r2SCAN+SOC predicts that electron carriers in orthorhombic zinc orthovanadate in Cmce has a (PF/τ)_max (300 K) of 14 ×10¹⁰ W/(m K² s), a (PF/τ)_max (600 K) of 18 ×10¹⁰ W/(m K² s) and a (PF/τ)_max (900 K) of 18 ×10¹⁰ W/(m K² s).

r2SCAN meta-GGA predicts that hexagonal Zn5Pr in P6/mmm has a superconducting gap parameter Δ without local 4f moments of 0.18 meV, a relative spread of the superconducting gap, neglecting 4f magnetic moments of 76 %, a λ_L (no 4f moments) of 55 nm, a coherence length in the absence of 4f local moments of 480 nm, a phonon-enhanced Sommerfeld coefficient of 7.2 mJ/(K² mol of formula units) and a density of states at the Fermi level for both spins of 0.33 per eV per atom.

r2SCAN+SOC gives electron carriers in monoclinic Nb3CuO8 in P21/c (remark: The undoped crystal's own electrons and holes change the coefficient by 10 μV/K or more up to 10¹⁸ per cm³ at 600 K and up to 10²⁰ at 900 K, and the second set's often at heavier doping and lower temperature too. Those values hang on the gap, and on giving electrons and holes the same relaxation time. r2SCAN usually makes a gap too narrow. HSE06 gives these bands a gap of 1.76 eV; The electrons are so heavy that they may hop rather than move in bands, which the calculation assumes) a 600 K Seebeck coefficient when doped to 1e+18 carriers per cubic centimeter of -574 uV/K, a 600 K Seebeck coefficient when doped to 1e+19 carriers per cubic centimeter of -583 uV/K, a 600 K Seebeck coefficient when doped to 1e+20 carriers per cubic centimeter of -390 uV/K and a 600 K Seebeck coefficient when doped to 1e+21 carriers per cubic centimeter of -197 uV/K.

r2SCAN meta-GGA gives H-type La2Si2O7 in P-1 a √⟨u_a²⟩ of O at 298 K of 0.092 Å, an rms displacement of O along the b axis at 298 K of 0.092 Å and a u_rms,∥c(O, 298 K) of 0.089 Å.

r2SCAN meta-GGA gives tetragonal VTa9O25 in I-4 (remark: signs depend on the cell's orientation) a bare electronic contribution to r51 of 0.05 pm/V, a bare electronic contribution to r63 of 0.21 pm/V, a bare electronic contribution to r13 of 0.05 pm/V and a bare electronic contribution to r41 of 0.23 pm/V.

r2SCAN+SOC gives electron carriers in monoclinic Al4MgO7 in C2/c a 600 K Seebeck coefficient when doped to 1e+18 carriers per cubic centimeter of -469 uV/K, a 600 K Seebeck coefficient when doped to 1e+19 carriers per cubic centimeter of -274 uV/K and a 600 K Seebeck coefficient when doped to 1e+20 carriers per cubic centimeter of -107 uV/K.

HSE06+SOC gives hole-type charge carriers in cubic MoCaBa2O6 in Fm-3m a 900 K Seebeck coefficient when doped to 1e+18 carriers per cubic centimeter of 854 uV/K, a 900 K Seebeck coefficient when doped to 1e+19 carriers per cubic centimeter of 655 uV/K, a 900 K Seebeck coefficient when doped to 1e+20 carriers per cubic centimeter of 457 uV/K and a 900 K Seebeck coefficient when doped to 1e+21 carriers per cubic centimeter of 258 uV/K.

r2SCAN meta-GGA predicts that CuPt-ordered Ga0.5Al0.5As has a max. polar LO freq. of 385 cm-1.

HSE06+SOC predicts that electron carriers in orthorhombic sodium trichloromercurate in Pnma has a 900 K Seebeck coefficient when doped to 1e+18 carriers per cubic centimeter of -558 uV/K, a 900 K Seebeck coefficient when doped to 1e+19 carriers per cubic centimeter of -361 uV/K, a 900 K Seebeck coefficient when doped to 1e+20 carriers per cubic centimeter of -174 uV/K and a 900 K Seebeck coefficient when doped to 1e+21 carriers per cubic centimeter of -44 uV/K.

r2SCAN+SOC predicts that orthorhombic IrTaSi in Pnma (remark: The undoped crystal's own electrons and holes change the coefficient by 10 μV/K or more up to 10²¹ per cm³ at 300 K, up to 10²¹ at 600 K and up to 10²¹ at 900 K, and the second set's often at heavier doping and lower temperature too. Those values, of which some even have their sign reversed, hang on the overlap, and on giving electrons and holes the same relaxation time. HSE06 gives these bands no gap) has an intrinsic S_aa(300 K) of 1 uV/K, an intrinsic S_aa(600 K) of -1 uV/K, an intrinsic S_aa(900 K) of -4 uV/K, a S_b (undoped, 300 K) of -4 uV/K, a S_b (undoped, 600 K) of -8 uV/K and a S_b (undoped, 900 K) of -10 uV/K.

r2SCAN meta-GGA gives monoclinic TiNa2OS2 in P21/c (evaluated at temperature T = 300 K) a median mean free path of heat-carrying phonons of 12 nm, a median phonon group velocity (heat-carrying modes) of 2.5 km/s and a median lifetime of the phonons responsible for heat conduction of 4.7 ps.

r2SCAN and HSE06 predicts that tetragonal CuBa2F6 in I4/mmm has a max. polar LO freq. of 581 cm-1.